Q: What does N12 give for monoclinic Ag1 Cu2 La8 [C2/m, #12] (remark: doubtful: it includes the strain energy of another functional's geometry)?
A: The formation energy is -0.1 eV per atom.

Task: estimate the DFT (r2SCAN) result for monoclinic Mo1 N7 Ti4 Zr2 [C2/m, #12] (remark: doubtful: it includes the strain energy of another functional's geometry).
Answer: formation energy -1.7 eV per atom

Q: What does SOGGA give for tetragonal Cu1 Ni4 Pt4 [I4/mmm, #139] (remark: doubtful: it includes the strain energy of another functional's geometry)?
A: The formation energy is 0.0 eV per atom.

Q: What does hybrid DFT (HSE06) give for orthorhombic As1 Mg1 Sb1 [Cmc21, #36] (remark: doubtful: it includes the strain energy of another functional's geometry)?
A: The formation energy is -0.3 eV per atom.

Task: estimate the DFT (LDA) result for orthorhombic O1 S2 Sr1 [Aea2, #41] (remark: doubtful: it includes the strain energy of another functional's geometry).
Answer: formation energy -1.3 eV per atom

Q: What does DFT (LDA) give for orthorhombic Ag2 S2 Sn1 Te1 [Cmc21, #36] (remark: doubtful: it includes the strain energy of another functional's geometry)?
A: The formation energy is -0.2 eV per atom.

Q: What does PBEsol+D3(BJ) give for rhombohedral C6 Si5 Sn1 [R3, #146] (remark: doubtful: it includes the strain energy of another functional's geometry)?
A: The formation energy is -0.1 eV per atom.

Task: estimate the DFT (LDA) result for orthorhombic Mg1 O3 V1 [Cmcm, #63].
Answer: formation energy -2.7 eV per atom

Task: estimate the hybrid DFT (HSE06) result for monoclinic Mn2 S4 Ti1 [C2/m, #12] (remark: doubtful: it includes the strain energy of another functional's geometry).
Answer: formation energy -0.9 eV per atom

Q: What does PET-OMat-S (machine-learned potential) give for monoclinic Hf2 Se4 Te6 Zr3 [Cm, #8] (remark: doubtful: it includes the strain energy of another functional's geometry)?
A: The formation energy is -1.1 eV per atom.

Task: estimate the DFT (LDA) result for rhombohedral Ag1 Al1 Sc4 Zn2 [R-3m, #166] (remark: doubtful: it includes the strain energy of another functional's geometry).
Answer: formation energy -0.4 eV per atom

Task: estimate the BLYP result for tetragonal Ag1 K1 Se1 [P4/nmm, #129] (remark: doubtful: it includes the strain energy of another functional's geometry).
Answer: formation energy -0.7 eV per atom